First-principles data

Formula  Symmetry  Case  Functional  Result
CaMg3Se4  Cm  at 2 GPa  HSE06  computed band gap 2.74 eV
PbCdTeO6  P312, #149  at the lattice parameters of CdSnTeO6  MACE-MPA-0 (machine-learned potential)  softest optical mode frequency at q = 0 (negative if unstable) 70.73 cm-1
CuPd7  Fm-3m, #225  -  vdW-DF3-opt1  softest optical mode frequency at q = 0 (negative if unstable) 94.59 cm-1
MgCd3Hg2Te6  P3m1  -  r2SCAN  softest optical mode frequency at q = 0 (negative if unstable) 16.40 cm-1